DFT results

HSE06-D3(BJ) on r2SCAN+rVV10 geometries predicts that a BP/MoSSe bilayer with BP on top and MoSSe ordered Se-Mo-S from the bottom, in AbA Ac stacking (stacking order: bottom → top, anions: uppercase, in-plane lattices: strained to match) (remark: not checked against measurements; sensitive to the layer spacing, which this method didn't relax) has an energy relative to AbA Ba stacking of 40.32 meV per unit cell.